Simulation summary

crystal, space group, functional, result
LuFeB4, Pbam, r²SCAN, energy of formation -0.62 eV per atom
Co2P5O16, P2/c, r²SCAN+U, site moments (Co) 0.14 μB
CaCuAgGa2, I-4m2, r²SCAN, states at the Fermi level per eV per atom of its element (Ca 3d) 0.47; states at the Fermi level per eV per atom of its element (Cu 3d) 0.13; states at the Fermi level per eV per atom of its element (Ag 4d) 0.083; states at the Fermi level per eV per atom of its element (Ga 4s) 0.057; states at the Fermi level per eV per atom of its element (Ga 4p) 0.63
LiYbW2O8, P2/c, r²SCAN, "electrons per atom (filled shells, Yb 5d) 1.1; band centre from the valence band top (filled shells, Yb 5d) -3.29 eV; electrons per atom (filled shells, Yb 4f) 13; band centre from the valence band top (filled shells, Yb 4f) -1.22 eV; electrons per atom (filled shells, W 5d) 3.0; band centre from the valence band top (filled shells, W 5d) -4.13 eV"